First-principles data

Formula; Case; Functional; Remark; Shift of the top interface's electron barrier from the stoichiometric interface's [eV]
shorted metal-ferroelectric-metal structure of Pca2_1 HfO₂(111) with Ru(0001) as top and bottom electrodes; 6 cation planes thick, hcp Ru strained to fit the film, abrupt single-domain model, polarization counted from cubic fluorite, with 1/2 F added for each outermost cation at its top interface, polarized toward the top interface; RPBE on r2SCAN+rVV10 geometries; not checked against measurements; -0.04
a shorted capacitor of polar (Pca21) ZrO2 (001) between Mo(110) electrodes; 8 cation planes thick, bcc Mo strained to fit the film, abrupt single-domain model, polarization counted from cubic fluorite, with 1 O removed for each outermost cation at its top interface, polarized toward the top interface; LDA on r2SCAN+rVV10 geometries; "not checked against measurements; a band edge may be pinned at the Fermi level"; -0.79
a shorted capacitor of polar (Pca21) ZrO2 (001) between Ti-ended TiN(111) electrodes; 8 cation planes thick, rock-salt TiN strained to fit the film, abrupt single-domain model, polarization counted from cubic fluorite, with 1/2 H added for each outermost cation at its top interface, polarized toward the top interface; PBEsol on r2SCAN+rVV10 geometries; "not checked against measurements; a band edge is near the Fermi level in r2SCAN+rVV10, so carriers may spill into the film in the reference capacitor; electrons in the film probably pin an interface's barrier in the reference capacitor"; 0.26
a shorted capacitor of wurtzite AlN (0001) between Ru(0001) electrodes; 8 cation planes thick, hcp Ru strained to fit the film, abrupt single-domain model, with 1/3 N added for each outermost cation at its top interface, polarized away from the top interface; r2SCAN+rVV10; "not checked against measurements; sensitive to the k-mesh in the reference capacitor"; -0.53